First-principles data

ωB97M-V/SMD//B3LYP-D4 with no outer waters predicts that [CeF(H₂O)₇]²⁺ in aqueous solution (distorted dodecahedral, doublet) has a WBI of the Ce-F bond of 0.75, a minimum cerium–water Wiberg bond index of 0.24 and a WBI_max(Ce–OH₂) of 0.30.